First-principles data

crystal  symmetry  theory  result  experiment
CaBi2Br2  P-3m1  r2SCAN+rVV10  density ρ 5.71 g/cm3; E_coh 3.38 eV atom⁻¹  -
Ca3Zn3Te2O12  Ia-3d  DFT-r2SCAN  density ρ 5.10 g/cm3; energy relative to competing phases -59 meV atom⁻¹; E_coh 4.57 eV atom⁻¹  -
KLaZn2O4  P-3m1  DFT-r2SCAN  density ρ 5.09 g/cm3; E_coh 4.49 eV atom⁻¹  -
Ni3Pd3Ge2As  P-62m  DFT (LDA)  density ρ 10.28 g/cm3; N(E_F) 0.21 per eV per atom  -
SbTeI  C2/m  r2SCAN+rVV10  density ρ 5.84 g/cm3; energy relative to competing phases -27 meV atom⁻¹; E_coh 2.51 eV atom⁻¹  SbTeI (orthorhombic): density 5.96 g/cm³ (X-ray density)
Mg3AuGa2Al3  P-62m  DFT-r2SCAN  density ρ 4.99 g/cm3; energy relative to competing phases -19 meV atom⁻¹; E_coh 3.05 eV atom⁻¹; N(E_F) 0.31 per eV per atom  -
RaCaRh2H6  Fm-3m  DFT-r2SCAN  density ρ 7.04 g/cm3; energy relative to competing phases 125 meV atom⁻¹; E_coh 3.30 eV atom⁻¹; N(E_F) 0.20 per eV per atom  -
TiBeC  P63/mmc  DFT-r2SCAN  density ρ 4.42 g/cm3; E_coh 5.99 eV atom⁻¹; N(E_F) 0.148 per eV per atom  -
Sr3InN  Pm-3m  DFT-r2SCAN  density ρ 4.41 g/cm3; E_coh 3.12 eV atom⁻¹; N(E_F) 0.541 per eV per atom  -
WMoTe4  Pmma  r2SCAN+D4  density ρ 8.44 g/cm3; energy relative to competing phases 14 meV atom⁻¹  -
K2NiF4-type calcium orthogermanate  I4/mmm  DFT-r2SCAN  density ρ 4.42 g/cm3; energy relative to competing phases 99 meV atom⁻¹; E_coh 5.48 eV atom⁻¹  density 4.42 g/cm³ (K2NiF4 type, 298 K, X-ray density, X-ray powder diffraction)
CsK2CuSi4  Ama2  DFT-r2SCAN  density ρ 2.63 g/cm3; energy relative to competing phases 17 meV atom⁻¹; E_coh 3.23 eV atom⁻¹  -
(ClO2)SbF6  Cmm2  r2SCAN+rVV10  density ρ 3.56 g/cm3; energy relative to competing phases -23 meV atom⁻¹; E_coh 3.17 eV atom⁻¹  -
Li5S2Br  P3m1  DFT-r2SCAN  density ρ 2.07 g/cm3; energy relative to competing phases 35 meV atom⁻¹; E_coh 3.42 eV atom⁻¹  -
RbB2F7  P1  r2SCAN+rVV10  density ρ 2.73 g/cm3; E_coh 5.12 eV atom⁻¹  -
NaHoIn6  P4/mmm  DFT-r2SCAN  density ρ 7.41 g/cm3; energy relative to competing phases 29 meV atom⁻¹; N(E_F) 0.33 per eV per atom  -
RhPS  Pca21  DFT-r2SCAN  density ρ 6.06 g/cm3; energy relative to competing phases -215 meV atom⁻¹; E_coh 4.80 eV atom⁻¹  RhPS (pyrite type): density 6.14 g/cm³ (298 K, X-ray density)
In3AlO6  R3  DFT-r2SCAN  density ρ 6.73 g/cm3; energy relative to competing phases 61 meV atom⁻¹; E_coh 4.94 eV atom⁻¹  -
Li5VB4  R-3m  DFT-r2SCAN  density ρ 1.65 g/cm3; energy relative to competing phases -1 meV atom⁻¹; E_coh 4.07 eV atom⁻¹; N(E_F) 0.26 per eV per atom  -
LaAuGeH  P-3m1  DFT-r2SCAN  density ρ 9.30 g/cm3; energy relative to competing phases 4 meV atom⁻¹; N(E_F) 0.27 per eV per atom  -
Li3Pt2Bi2  I-42d  r2SCAN+rVV10  density ρ 10.71 g/cm3; energy relative to competing phases -20 meV atom⁻¹; E_coh 3.70 eV atom⁻¹; N(E_F) 0.41 per eV per atom  -
chalcopyrite ZnSiAs2  I-42d  DFT-r2SCAN  density ρ 4.71 g/cm3  density 4.72 g/cm³ (chalcopyrite, 298 K, X-ray)
NaCa4Ta3S12  I-42d  DFT-r2SCAN  density ρ 3.43 g/cm3; energy relative to competing phases 68 meV atom⁻¹; E_coh 5.03 eV atom⁻¹  -
ThRhSi2  Cmcm  DFT-PBEsol  density ρ 8.92 g/cm3; N(E_F) 0.42 per eV per atom  -